{"formula": "rhombohedral ordered Mg₀.₅Cd₀.₅Te", "sg": "R3m, rhombohedral", "case": "ε_[0001] = -1%, uniaxial", "xc": "r2SCAN0", "calculated smallest direct gap [eV]": 3.114}
{"formula": "trigonal ordered ZnS₀.₆₂₅Te₀.₃₇₅", "sg": "P3m1, trigonal", "xc": "Stillinger-Weber (force field)", "remark": "without LO-TO splitting", "top optical phonon [cm-1]": 442}
{"formula": "tetragonal ZnInGaS₄", "sg": "I4̄, tetragonal", "xc": "PET-OMAD-S (machine-learned potential)", "bulk modulus [GPa]": 41}
{"formula": "Hf2Zr2CN3", "sg": "P3m1", "xc": "SevenNet-l3i5 (machine-learned potential)", "volume [Å³/atom]": 12}
{"formula": "HfSeH2", "sg": "I4mm", "xc": "DFT-r2SCAN", "mean electron mass [m_e]": 0.44}
{"formula": "anatase-type zirconia", "sg": "I4₁/amd, tetragonal", "xc": "AM05", "remark": "doubtful: it includes the strain energy of another functional's geometry", "energy relative to the P21/c structure [meV/atom]": 29.33}
{"formula": "trigonal TePI", "sg": "P3m1, trigonal", "xc": "rVV10", "volume [Å³/atom]": 31}
{"formula": "rhombohedral Sn₂GeSe₆", "sg": "R3̄, rhombohedral", "xc": "HSE06+D3(BJ)", "energy of formation [eV/atom]": -0.4}
{"formula": "CuPS3", "sg": "P42/mnm", "xc": "r2SCAN+D4", "remark": "without LO-TO splitting", "top optical phonon [cm-1]": 575}
{"formula": "rhombohedral ordered Ta₁.₅Nb₁.₅Ir", "sg": "R32, rhombohedral", "xc": "DFT-PBEsol", "energy of formation [eV/atom]": -0.5}
{"formula": "CaSF", "sg": "C2/m", "xc": "WC", "remark": "doubtful", "hole mass (harmonic mean over directions) [m_e]": 1.084}
{"formula": "monoclinic Ca₂Pb₃O₈", "sg": "C2/m, monoclinic", "case": "at a pressure of 15 GPa", "xc": "DFT-HSE06", "calculated smallest direct gap [eV]": 3.091}
{"formula": "rhombohedral MgGa₂HfO₆", "sg": "R3, rhombohedral", "case": "ε_[112̄0] = -1.2%, uniaxial", "xc": "HSE06+BSE", "refractive index at 589 nm with excitons": 2.064}
{"formula": "hexagonal MoRh₅", "sg": "P6̄2m, hexagonal", "case": "in the MoPd₅ lattice", "xc": "DFT-r2SCAN", "phonon-limited resistivity at 300 K [μΩ cm]": 23}
{"formula": "monoclinic AgAlSe₂O₈", "sg": "C2/m, monoclinic", "xc": "DFT-PBEsol", "remark": "doubtful", "hole mass (harmonic mean over directions) [m_e]": 4.868}
{"formula": "BaPbSe2", "sg": "P63/mmc", "case": "on the lattice of BaCaSe2", "xc": "DFT-HSE06", "calculated band gap [eV]": 1.9}